hexagonal La2O3, interstitial N (N_i) by r²SCAN, against HSE06's band edges -> donor CTL below the CB minimum 3.16 eV, energy of the defect's acceptor level (E_VBM = 0) 2.47 eV, depth of the defect's deepest level from the nearer band edge 2.47 eV
Cd3Te2S (P3m1), Cl on S's site by a hydrogen-like model (on r²SCAN+rVV10's band mass) (remark: a hydrogen-like estimate) -> donor CTL below the CB minimum 0.02 eV, depth of the defect's deepest level from the nearer band edge 0.02 eV
rhombohedral BiLaO3 (#161), interstitial S (S_i) by r²SCAN, against HSE06's band edges -> donor CTL below the CB minimum 2.70 eV
marcasite FeTe2, Cu-for-Fe substitution (Cu_Fe) by r²SCAN, against HSE06's band edges -> donor CTL below the CB minimum 0.87 eV, energy of the defect's acceptor level (E_VBM = 0) 0.53 eV, depth of the defect's deepest level from the nearer band edge 0.53 eV, defect luminescence band maximum 0.51 eV, classical capture barrier height in the configuration coordinate diagram 1.39 eV